Calculated properties

Q: What does GAM give for the (101) face of Zr4TiZn (P4/mmm) (film 9.0 angstroms in thickness) (remark: doubtful: it includes the strain energy of another functional's geometry)?
A: The E_surf is 2.19 J m⁻².

Q: What does MACE-MPA-0 (machine-learned potential) give for Y2ScWHf3N8 (C2/m)?
A: The transverse sound velocity vt of the polycrystalline aggregate is 3.732 km s⁻¹ and the Debye temperature (elastic) is 526.8 K.